Crystal & Space group & Case & Functional & Remark & E$_{surf}$ [J/m2] \\
\hline
cubic strontium titanium oxide & - & (210)-oriented surface & r2SCAN & - & 1.26 \\
ErNi3Al9 & R32 & (01-18) surface, no spin & r2SCAN & - & 1.83 \\
TmTaB$_4$ & P6/mmm, #191 & (10$\bar{1}$3)-oriented surface & r2SCAN & - & 2.88 \\
Cu2ZnSnTe2Se2 & C2 & (100) surface & r²SCAN+rVV10 & - & 0.45 \\
HfNi$_2$Si$_3$ & I4/mmm, #139 & (110)-oriented surface, spin polarisation off & r2SCAN & - & 2.08 \\
Cd2ZnTe2S & Cmc21 & (010) surface & r²SCAN+rVV10 & - & 0.41 \\
CaTi$_2$SnO$_6$ & Amm2, #38 & (010)-oriented surface & r²SCAN+rVV10 & - & 1.21 \\
Mg6Se5S & P31m & (11-20) surface & r2SCAN & - & 0.53 \\
Pt5Ge & C2/m & (110) surface & r2SCAN & - & 1.47 \\
La2UTc2 & P4/mbm & (001) surface & r²SCAN+rVV10 & - & 0.63 \\
lead sulphide (PbS) & Pnma, #62 & (111)-oriented surface & r²SCAN+rVV10 & perhaps lowered by a distortion & 0.35 \\
monoclinic double perovskite Sr$_2$InNbO$_6$ & - & (11$\bar{2}$)-oriented surface & r2SCAN & perhaps lowered by a distortion & 1.26 \\
Sc$_3$TlB & Pm$\bar{3}$m, #221 & (310)-oriented surface & r2SCAN & - & 1.51 \\
HgSnGeAsP & Pm, #6 & (001)-oriented surface & r2SCAN & - & 0.53 \\
ScSbO3 & R3m & (01-12) surface & r2SCAN & - & 0.97 \\
MgAg$_2$Sn & Fm$\bar{3}$m, #225 & (211)-oriented surface & r2SCAN & - & 0.48 \\
ordered MgTe$_{0.5}$Se$_{0.5}$ & R3m, #160 & (01$\bar{1}$8)-oriented surface & r²SCAN+rVV10 & - & 0.51 \\
RbNbS$_3$ & Cmc2$_1$, #36 & (130)-oriented surface & r2SCAN & - & 0.20 \\
MgScAlO4 & P21/m & (001) surface & r²SCAN+rVV10 & - & 0.78 \\
bismuth thiophosphate (BiPS$_4$) & Ibca, #73 & (011)-oriented surface & r²SCAN+rVV10 & - & 0.25 \\
CuPt-ordered In$_{0.5}$Ga$_{0.5}$P & - & (11$\bar{2}$0)-oriented surface & r2SCAN & - & 0.71 \\
LiZnInF$_6$ & P321, #150 & (01$\bar{1}$1)-oriented surface & r2SCAN & - & 0.63 \\
Ag$_2$CdGeS$_4$ & I$\bar{4}$, #82 & (112)-oriented surface & r²SCAN+rVV10 & - & 0.65 \\
Nb$_7$Mo$_2$ & Immm, #71 & (121)-oriented surface & r2SCAN & - & 2.61 \\
Th$_4$B$_2$C$_4$O & C2/m, #12 & (20$\bar{1}$)-oriented surface & r2SCAN & - & 1.13 \\
Ba$_2$Sr$_3$Pd & Cmcm, #63 & (041)-oriented surface & PBEsol & - & 0.37 \\
HgGe$_2$Sb$_2$ & R$\bar{3}$m, #166 & (10$\bar{1}$4)-oriented surface & r²SCAN+rVV10 & - & 0.55 \\
Sr$_2$CaBN$_3$ & P4/mmm, #123 & (210)-oriented surface & r2SCAN & - & 0.76 \\
La$_2$InO & Cmcm, #63 & (150)-oriented surface & r2SCAN & - & 0.73 \\
wurtzite beryllia & P6$_3$mc, #186 & (21$\bar{3}$0)-oriented surface & r2SCAN & - & 1.63 \\
Sc$_4$GaO & Cmcm, #63 & (010)-oriented surface & r2SCAN & - & 1.12 \\
NbMo$_5$ & Cmmm, #65 & (100)-oriented surface & r²SCAN+rVV10 & - & 3.28 \\